First-principles data

[r2SCAN+rVV10] amorphous Si3N4 surface with 4.3 NH2 nm⁻² and 4.3 NH nm⁻², methanethiol adsorbed, surface cell area 1.16 nm² (remark: one patch of a glass that a learned potential made; the slab has a lower form): shortest adsorbate–surface H–N distance (H of the adsorbate, N of the surface) = 1.98 angstrom, shortest adsorbate–surface S–H distance (S of the adsorbate, H of the surface) = 2.46 angstrom, net charge of the adsorbed molecule by Bader charge analysis = -0.04 e
[r2SCAN+rVV10] AlN(0001) with three NH2 and one NH3 per four surface Al atoms, tricarbonyl(1,3-cyclohexadiene)ruthenium adsorbed, surface cell area 1.00 nm² (remark: the polar slab has an unscreened field): shortest adsorbate–surface H–N distance (H of the adsorbate, N of the surface) = 2.55 angstrom, net charge of the adsorbed molecule by Bader charge analysis = -0.03 e